Simulation summary

Q: What does DFT-PBE give for CeNi4Al (Cmmm, orthorhombic) (remark: doubtful)?
A: The density of states within about 0.2 eV of the Fermi level is 1.082 states/eV per atom.

Task: estimate the DFT-PBEsol result for CeZrNi4 (F-43m, cubic) (+3% uniaxial strain along [111]).
Answer: density of states within about 0.2 eV of the Fermi level 1.511 states/eV per atom, energy relative to the unstrained cell 6.842 meV/atom and uniaxial stress, positive in tension 5.165 GPa

Task: estimate the SCAN result for SrSc2PbO6 (P4/mmm, tetragonal) (at 3 GPa).
Answer: density of states within about 0.2 eV of the Fermi level 0.950 states/eV per atom

Q: What does DFT-PBEsol give for IrCoGe (P63/mmc) (at 6 GPa)?
A: The density of states within about 0.2 eV of the Fermi level is 0.672 states/eV per atom.

Task: estimate the PW91 result for Ru5Cu2Al3 (P2/m, monoclinic) (at 5 GPa).
Answer: density of states within about 0.2 eV of the Fermi level 1.062 states/eV per atom

Task: estimate the DFT-PBEsol result for SrCaMn2Bi4 (P4mm, tetragonal) (remark: not the ground state; doubtful).
Answer: density of states within about 0.2 eV of the Fermi level 0.698 states/eV per atom

Q: What does WC give for ZnSe (P63/mmc)?
A: The density of states within about 0.2 eV of the Fermi level is 0.161 states/eV per atom and the mean Fermi velocity is 3.574 10⁵ m/s.

Task: estimate the LDA (VWN) result for Al2NP (P-3m1, trigonal).
Answer: density of states within about 0.2 eV of the Fermi level 0.302 states/eV per atom and mean Fermi velocity 9.709 10⁵ m/s

Task: estimate the DFT-PBE result for La2SnO4 (I4/mmm, tetragonal).
Answer: density of states within about 0.2 eV of the Fermi level 0.370 states/eV per atom

Task: estimate the revPBE+D3(BJ) result for LaGa2 (P6/mmm, hexagonal).
Answer: density of states within about 0.2 eV of the Fermi level 0.495 states/eV per atom and mean Fermi velocity 5.118 10⁵ m/s

Task: estimate the PW91 result for Mn6IrNi (P-6m2, hexagonal) (on the lattice of Mn6IrPt).
Answer: density of states within about 0.2 eV of the Fermi level 0.837 states/eV per atom

Q: What does LDA (VWN) give for Nb2Zr2N3 (I4/mmm, tetragonal) (+3.6% uniaxial strain along [110])?
A: The density of states within about 0.2 eV of the Fermi level is 0.470 states/eV per atom.

Task: estimate the DFT-PBEsol result for Mo3Sb2 (R-3m, rhombohedral).
Answer: density of states within about 0.2 eV of the Fermi level 0.734 states/eV per atom

Q: What does DFT-r2SCAN give for Ti2VMoN2 (Imm2, orthorhombic) (-1% uniaxial strain along [010])?
A: The density of states within about 0.2 eV of the Fermi level is 0.675 states/eV per atom, the energy relative to the unstrained cell is 1.423 meV/atom and the uniaxial stress, positive in tension is -3.582 GPa.

Task: estimate the DFT-PBE result for CuZnAs (F-43m, cubic) (+1% biaxial strain in the (001) plane).
Answer: density of states within about 0.2 eV of the Fermi level 0.114 states/eV per atom, energy relative to the unstrained cell 0.795 meV/atom and mean in-plane stress, positive in tension 0.563 GPa

Task: estimate the DFT-PBEsol result for Fe7W (Im-3m, cubic).
Answer: density of states within about 0.2 eV of the Fermi level 0.589 states/eV per atom, spin polarisation near the Fermi level 3.79 % and largest spin moment on one atom 2.397 μB

Q: What does WC give for HfWTiN3 (Imm2)?
A: The density of states within about 0.2 eV of the Fermi level is 0.385 states/eV per atom.

Task: estimate the DFT-PBE result for Mn6AlIn (Pm-3).
Answer: density of states within about 0.2 eV of the Fermi level 1.477 states/eV per atom, spin polarisation near the Fermi level 34.18 % and largest spin moment on one atom 0.660 μB

Task: estimate the DFT-r2SCAN result for In4N3Sb (Pmm2, orthorhombic) (on the lattice of In4N3As) (remark: doubtful).
Answer: density of states within about 0.2 eV of the Fermi level 0.127 states/eV per atom

Task: estimate the vdW-DF-C09 result for La2BiScO6 (P4/mmm).
Answer: density of states within about 0.2 eV of the Fermi level 0.404 states/eV per atom

Task: estimate the DFT-PBE result for Cd2PCl (R-3m) (on the lattice of Cd2AsCl).
Answer: density of states within about 0.2 eV of the Fermi level 0.169 states/eV per atom and mean Fermi velocity 4.541 10⁵ m/s

Q: What does DFT-PBEsol give for molybdenum?
A: The density of states within about 0.2 eV of the Fermi level is 0.621 states/eV per atom, the mean Fermi velocity is 7.932 10⁵ m/s, the shear modulus (Hill average) is 127.7 GPa, the Young's modulus (Hill average) is 332.2 GPa, the elastic constant C11 is 491.8 GPa and the elastic constant C12 is 171.4 GPa.
Experiment gives it a shear modulus of 119.64 GPa (polycrystal, 298 K), a Young's modulus of 324 GPa (bcc, 298 K), a C11 of 460 GPa (bcc) and a C12 of 172.4 GPa (bcc, single crystal, 298 K).

Q: What does WC give for ZrW2TiSi4 (Pm, monoclinic) (+1.5% biaxial strain in the (001) plane, other dimensions held)?
A: The density of states within about 0.2 eV of the Fermi level is 0.682 states/eV per atom.

Q: What does DFT-PBEsol give for Ba2VSbO6 (P4/mmm, tetragonal)?
A: The density of states within about 0.2 eV of the Fermi level is 0.273 states/eV per atom, the spin polarisation near the Fermi level is 76.70 %, the shear modulus (Hill average) is 96.90 GPa, the Young's modulus (Hill average) is 239.8 GPa, the elastic constant C11 is 276.5 GPa and the elastic constant C12 is 89.90 GPa.

Task: estimate the SCAN result for silver indium telluride (R-3m, rhombohedral).
Answer: density of states within about 0.2 eV of the Fermi level 0.503 states/eV per atom and mean Fermi velocity 6.472 10⁵ m/s

Q: What does DFT-PBE give for V2F (Fmmm, orthorhombic) (on the lattice of Ta2F)?
A: The density of states within about 0.2 eV of the Fermi level is 1.279 states/eV per atom and the mean Fermi velocity is 2.136 10⁵ m/s.

Task: estimate the DFT-PBEsol result for LiPt2Ge (Fm-3m, cubic).
Answer: density of states within about 0.2 eV of the Fermi level 0.539 states/eV per atom and mean Fermi velocity 5.857 10⁵ m/s

Q: What does WC give for LiRhAl2 (Fm-3m, cubic)?
A: The density of states within about 0.2 eV of the Fermi level is 0.374 states/eV per atom and the mean Fermi velocity is 8.130 10⁵ m/s.

Q: What does DFT-PBEsol give for AsTe (Fm-3m) (+0.5% biaxial strain in the (001) plane)?
A: The density of states within about 0.2 eV of the Fermi level is 0.527 states/eV per atom, the mean Fermi velocity is 15.03 10⁵ m/s, the energy relative to the unstrained cell is 0.589 meV/atom and the mean in-plane stress, positive in tension is 0.827 GPa.

Q: What does DFT-PBEsol give for CsBa (C2/m, monoclinic) (+1% uniaxial strain along [010])?
A: The density of states within about 0.2 eV of the Fermi level is 1.441 states/eV per atom, the energy relative to the unstrained cell is 0.065 meV/atom and the uniaxial stress, positive in tension is 0.044 GPa.

Task: estimate the vdW-DF-cx result for a free-standing 2D crystal of VPt2Te6.
Answer: density of states within about 0.2 eV of the Fermi level 0.572 states/eV per atom, spin polarisation near the Fermi level 68.69 % and largest spin moment on one atom 1.870 μB

Task: estimate the PBE+D3(BJ) result for TaMoS2Se2 (P3m1).
Answer: density of states within about 0.2 eV of the Fermi level 0.433 states/eV per atom